First-principles data

Compound & Space group & System & Functional & Workfunction [eV] \\
\hline
triclinic TaIn6Ni12Te12 (010) surface & P-1 & no spin & r2SCAN+rVV10 & 5.06 \\
orthorhombic Pd5Lu3 (113) surface & Cmcm & - & r2SCAN+rVV10 & 3.78 \\
Ta3NbN4 & P-6m2 & (11-20) surface & r²SCAN & 4.68 \\
Ti3Sb & Cmme & (011) surface & r²SCAN & 3.91 \\
FeB-type titanium monosilicide (110) surface & - & - & r²SCAN & 4.06 \\
orthorhombic Fe2PN3 (310) surface & Cmc2_1 & - & r²SCAN & 5.04 \\
BaLaScIrSiO3 & P4/nmm & (001) surface & r²SCAN & 1.71 \\
cubic BeCu3Mg2 (100) surface & P4_332 & - & r²SCAN & 3.90 \\